DFT results

[transition-state theory on rev-vdW-DF2//r2SCAN+rVV10] clean (100) surface of TiN, reaction [C4H10N]* + Mo(CO)6 → [C4H10N]Mo(CO)5* + CO at a full inhibitor layer of butylamine (bound by BuNH2 → C4H10N* + ½ H2; 5.6 per nm²), less one molecule per cell,, 1.78 nm² cell, gas at 10 Pa (remark: not checked against measurements; from a constrained structure, not a true saddle; with estimated vibrations): log10(net TOF / s⁻¹) at 150 °C, without competing reactions = -22.2, log10(net TOF / s⁻¹) at 250 °C, without competing reactions = -18.4, log10(net TOF / s⁻¹) at 350 °C, without competing reactions = -15.7
[transition-state theory on rev-vdW-DF2//r2SCAN+rVV10] clean Cu(111), reaction [C4H9S]* + Ru(PhEt)(Et-chd) → [C4H9S]Ru(PhEt)* + Et-chd (Ru(PhEt)(Et-chd) = (1-ethyl-1,4-cyclohexadiene)(ethylbenzene)ruthenium) at a full inhibitor layer of butanethiol (bound by BuSH → C4H9S* + ½ H2; 6.1 per nm²), less one molecule per cell,, 1.48 nm² cell, gas at 10 Pa (remark: not checked against measurements; from a constrained structure, not a true saddle; its electronic state is in doubt; the final products' energy is unknown; with estimated vibrations): log10(net TOF / s⁻¹) at 150 °C, without competing reactions = -42.5, log10(net TOF / s⁻¹) at 250 °C, without competing reactions = -34.3, log10(net TOF / s⁻¹) at 350 °C, without competing reactions = -28.7